DFT results

epsilon-FeSi-type nickel monosilicide by AM05 (remark: doubtful: it includes the strain energy of another functional's geometry) -> ΔEf -0.55 eV per atom; vs lab value: NiSi (Pnma): formation enthalpy = -20.6 kcal/mol, or -0.447 eV/atom (298 K)
Ta2ReRu in Fm-3m by PBEsol (remark: doubtful: it includes the strain energy of another functional's geometry) -> ΔEf -0.34 eV per atom
copper disulfide in Pnnm by PBE+D3(BJ) (remark: doubtful: it includes the strain energy of another functional's geometry) -> ΔEf -0.24 eV per atom
Ga3Al3Sb3BiAs2 in Cm by r2SCAN+D3(BJ) (remark: doubtful: it includes the strain energy of another functional's geometry) -> ΔEf -0.24 eV per atom
Al3P2As in P3m1 by r2SCAN (remark: doubtful: it includes the strain energy of another functional's geometry) -> ΔEf -0.70 eV per atom
Sc2InN3 in Immm by PET-OMAD-S (machine-learned potential) -> ΔEf -1.30 eV per atom
SnGeO4 in Cmmm by PBEsol -> ΔEf -1.74 eV per atom
ScNbN2O in Cmmm by PBE -> ΔEf -1.83 eV per atom